near-interface O vacancy in HfO$_{2}$/SiO$_{2}$/strained Si$_{0.75}$Ge$_{0.25}$(001) (in-plane lattice constant of Si), 2.6 Å into the amorphous SiO2 from interface 1, the upper (001) face of Si0.75Ge0.25 against SiO2, total charge 0, reaction: among the atoms of Si-Si + HF, a step that breaks F-H and forms Hf-O, O-Hf, Si-H and Si-F; DFT-r2SCAN (remark: one path at one site in one model; a more direct path may be much lower; the reactants have a lower arrangement; only H's modes are counted; not checked against measurements); vibrational zero-point term in the forward activation barrier for ¹H: -0.151 eV; zero-point energy contribution to the forward reaction barrier for deuterium: -0.107 eV; ZPE correction to the reverse activation energy (H): -0.122 eV; ΔZPE of the reverse barrier with deuterium: -0.086 eV; ZPE correction to the reaction energy (H): -0.029 eV; reaction ZPE change, products minus reactants, with D: -0.021 eV
regular Hf-O bond near the interface of HfSiO$_{4}$ on Si(001), 1.4 Å into the amorphous HfSiO4 from interface 1, the upper (001) face of Si against HfSiO4, total charge 0, reaction: Hf-O + H2 → Hf-H + H-O; DFT-r2SCAN (remark: one path at one site in one model; only H's modes are counted; not checked against measurements); vibrational zero-point term in the forward activation barrier for ¹H: 0.114 eV; zero-point energy contribution to the forward reaction barrier for deuterium: 0.081 eV; ZPE correction to the reverse activation energy (H): -0.009 eV; ΔZPE of the reverse barrier with deuterium: -0.007 eV; ZPE correction to the reaction energy (H): 0.123 eV; reaction ZPE change, products minus reactants, with D: 0.087 eV
As_2O≡Ga• defect near the interface of Al$_{2}$O$_{3}$ on cation-ended In$_{0.5}$Ga$_{0.5}$As(001), 0.5 Å into the In0.5Ga0.5As from interface 2, the lower cation-terminated (001) face of In0.5Ga0.5As against Al2O3, total charge 0, reaction: Ga-H → bare Ga + H on a nearby anion; DFT-r2SCAN (remark: one path at one site in one model; the products have a lower arrangement; only H's modes are counted; not checked against measurements); vibrational zero-point term in the forward activation barrier for ¹H: -0.062 eV; zero-point energy contribution to the forward reaction barrier for deuterium: -0.044 eV; ZPE correction to the reverse activation energy (H): -0.153 eV; ΔZPE of the reverse barrier with deuterium: -0.108 eV; ZPE correction to the reaction energy (H): 0.091 eV; reaction ZPE change, products minus reactants, with D: 0.065 eV
germanium dangling bond back-bonded to three germanium atoms near the interface of GeO$_{2}$ with Ge(001), 1.5 Å into the Ge from interface 2, total charge -1, reaction: Ge-H → H in one of that atom's back bonds; DFT-r2SCAN (remark: one path at one site in one model; only H's modes are counted; not checked against measurements); vibrational zero-point term in the forward activation barrier for ¹H: -0.048 eV; zero-point energy contribution to the forward reaction barrier for deuterium: -0.034 eV; ZPE correction to the reverse activation energy (H): -0.005 eV; ΔZPE of the reverse barrier with deuterium: -0.004 eV; ZPE correction to the reaction energy (H): -0.043 eV; reaction ZPE change, products minus reactants, with D: -0.031 eV